Computed values

Q: What does r2SCAN+rVV10 give for a (001) slab of Cd4ClHHg3O7 in C2/m, #12 (remark: the crystal distorts in a learned potential)?
A: The semilocal ionisation energy is 7.91 eV and the semilocal electron affinity is 6.85 eV.

Q: What does r2SCAN+rVV10 give for a (10-14) slab of Ba2FN in R-3m, #166?
A: The semilocal ionisation energy is 2.14 eV and the semilocal electron affinity is 1.04 eV.

Q: What does r2SCAN+rVV10 give for a (001) slab of Bi4O32TlV5W4 in P1, #1?
A: The semilocal ionisation energy is 9.37 eV and the semilocal electron affinity is 8.02 eV.

Task: estimate the DFT (r2SCAN) result for the (100) surface of Ba2SrO3 in Pnma.
Answer: semilocal ionisation energy 3.47 eV and semilocal electron affinity 0.79 eV

Task: estimate the r2SCAN+rVV10 result for a (20-1) slab of F2Hg2O4S in C2/c, #15.
Answer: semilocal ionisation energy 7.83 eV and semilocal electron affinity 6.35 eV

Q: What does r2SCAN+rVV10 give for a (112) slab of AlBa3HO4 in I4/mcm, #140 (remark: about 2.1 eV more on a face of like energy)?
A: The semilocal ionisation energy is 2.82 eV and the semilocal electron affinity is -1.33 eV.

Task: estimate the DFT (r2SCAN) result for a (001) slab of Bi6O20P4Pb in P-1, #2 (against: InP) (remark: about 0.9 eV less on a face of like energy).
Answer: semilocal ionisation energy 6.75 eV and semilocal electron affinity 2.76 eV

Q: What does r2SCAN+rVV10 give for a (110) slab of BiMgO6Sb in P42nm, #102?
A: The semilocal ionisation energy is 8.07 eV and the semilocal electron affinity is 7.26 eV.